DFT results

formula & symmetry & case & theory & result \\
\hline
Mg1 Ni1 Zn1 & #74 & - & DFT (PBEsol) & longest Ni bond length in the first coordination shell 2.908 angstrom \\
Ge2 Si2 Ti1 V1 & #22 & -1.6% uniaxial deformation along [100] & DFT (PBE) & longest Si bond length in the first coordination shell 2.824 angstrom; average transverse strain 0.268 % \\